Calculated properties

[HSE06 hybrid DFT] Ge1 In2 S1 Te2 (P3m1): formation energy = -0.2 eV per atom